## K2ZrMoO6 (Fm-3m)
r2SCAN, of the electrons alone, at long wavelengths results
refr. index: 2.353
n_max − n_min: 0.000

## BaLiSb (P63/mmc)
r2SCAN, of the electrons alone, at long wavelengths results
refr. index: 2.911
n_max − n_min: 0.156